BaAl4O7 in C2/c, ε_[001] = +2.4%, uniaxial
functional: DFT (r2SCAN)
effective mass of electrons: 0.43 m0

arsenic pentachloride in P21/c
functional: r²SCAN+D3(BJ)
effective mass of electrons: 1.20 m0